{"formula": "low-density amorphous InGaZnO4 (4.75 g/cm³)", "case": "O atom (bonded to 3 In; 3.29 Å from the defect) at an O vacancy (charge 0; the missing O was bonded to 2 In, 1 Ga and 1 Zn; nearest metals Ga at 2.0 Å, Zn at 2.5 Å, In at 2.6 Å, In at 2.9 Å and Zn at 3.3 Å)", "xc": "HSE06 on r2SCAN geometries", "remark": "such values missed their lab check; a learned potential made the glass", "quadrupole coupling C_Q of ¹⁷O [MHz]": 5.88}